Calculated properties

ClF adsorbed on bare Cu(111), coverage 1.14 per nm², reacted: split into F (on Cu) and Cl (on Cu), 1 Cl-F bond opened / RPBE / minimum Cl-Cu distance between adsorbate Cl and surface Cu 2.41 Å